First-principles data

Sr2Ag4GaAl3 in P-4m2, tetragonal by r2SCAN meta-GGA -> Sr-4d N(EF) per eV per Sr atom 0.59, Ag-4d N(EF) per eV per Ag atom 0.068, Ga-4s N(EF) per eV per Ga atom 0.053, Ga-4p N(EF) per eV per Ga atom 0.55, Al-3p N(EF) per eV per Al atom 0.67
Sr2Ni2Cu15 in R-3m, rhombohedral by r2SCAN meta-GGA -> Ni quadrupolar coupling magnitude 5.64 MHz, highest zero-field quadrupole resonance frequency of the Ni nuclei 2.82 MHz
MgSc2NbN4 in P2/m by r2SCAN meta-GGA -> interband ε2 at 0.5 eV 2.7, interband ε2 at 0.75 eV 0.66, interband ε2 at 1 eV 0.34, interband ε2 at 1.25 eV 0.24, interband ε2 at 1.5 eV 1.9, interband ε2 at 2 eV 1.4
SnTe2 in P-3m1 by r2SCAN+rVV10 -> mean Bader atomic volume of tin 20.9 Å^3, mean Bader atomic volume of tellurium 37.9 Å^3
CuSc2Se4 in Fd-3m, cubic by r2SCAN meta-GGA -> mean Bader atomic volume of copper 15.1 Å^3, mean Bader atomic volume of scandium 10.6 Å^3, mean Bader atomic volume of selenium 31.2 Å^3
Sc2MnFe5B2 in P4/mbm by r2SCAN meta-GGA -> n(Sc 3d) per atom summed over filled states 2.0, normalized first moment of the occupied Sc 3d projected density of states about EF -2.28 eV, n(Mn 3d) per atom summed over filled states 5.8, normalized first moment of the occupied Mn 3d projected density of states about EF -1.91 eV, n(Fe 3d) per atom summed over filled states 6.8, normalized first moment of the occupied Fe 3d projected density of states about EF -2.51 eV
Y3Pd2Ga4 in C2/m, monoclinic by r2SCAN meta-GGA -> n(Y 4d) per atom summed over filled states 2.0, normalized first moment of the occupied Y 4d projected density of states about EF -2.00 eV, n(Pd 4d) per atom summed over filled states 9.2, normalized first moment of the occupied Pd 4d projected density of states about EF -3.54 eV, n(Ga 4s) per atom summed over filled states 1.1, normalized first moment of the occupied Ga 4s projected density of states about EF -6.61 eV
KTl2NbO4 in Pmn21, orthorhombic by r2SCAN+rVV10 -> conduction-band effective mass 0.78 m₀
La5CuAg4 in P4/mmm, tetragonal by r2SCAN meta-GGA -> mean Bader atomic volume of lanthanum 24.8 Å^3, mean Bader atomic volume of copper 25.5 Å^3, mean Bader atomic volume of silver 30.3 Å^3
Sr3Ga4Si2 in C2/m, monoclinic by r2SCAN meta-GGA -> single-crystal elastic constant C44 48.7 GPa, single-crystal elastic constant C55 49.7 GPa, single-crystal elastic constant C66 44.4 GPa, single-crystal elastic constant C15 -9.6 GPa, single-crystal elastic constant C25 -9.1 GPa, single-crystal elastic constant C35 -16.7 GPa
Ca3LaIr2 in C2/m, monoclinic by r2SCAN meta-GGA -> ρλ figure of merit along the worst transport axis 37.4 ×10⁻¹⁶ Ω m²
Mn2RhSi in F-43m, cubic by r2SCAN meta-GGA -> ε1 at 633 nm 8.2, imaginary part of the relative permittivity at 633 nm 20
SrAu4In2Al in R-3m by r2SCAN meta-GGA -> n(Au 5d) per atom summed over filled states 9.7, normalized first moment of the occupied Au 5d projected density of states about EF -5.05 eV, n(In 5s) per atom summed over filled states 1.4, normalized first moment of the occupied In 5s projected density of states about EF -5.53 eV, n(In 5p) per atom summed over filled states 2.4, normalized first moment of the occupied In 5p projected density of states about EF -3.27 eV
Pt9CuAl2 in P4/mmm, tetragonal by r2SCAN meta-GGA -> ⟨ε2^inter⟩ (800–2500 nm) 39
Ni5SbP in P4/mmm, tetragonal by HSE06 hybrid DFT -> computed band gap Eg 0.00 eV
SrAs in P-62m, hexagonal by r2SCAN+rVV10 -> mean Bader effective charge QB of Sr 1.41 e, mean Bader effective charge QB of As -1.41 e